Computed values

B2GP-PLYP-D3(BJ)//ωB97X-D3(BJ) predicts that the gas-phase dissociative electron attachment e⁻ + MoPhCl5 → MoPhCl4 + Cl⁻ (remark: not checked against measurements) has an Eth (thermochemical, 0 K) of -2.08 eV.
r²SCAN-D4//ωB97X-D3(BJ) predicts that the gas-phase ion-pair formation e⁻ + In(C5Me5)Me2 → InMe2⁺ + C5Me5⁻ + e⁻ (remark: not checked against measurements) has an Eth (thermochemical, 0 K) of 6.82 eV.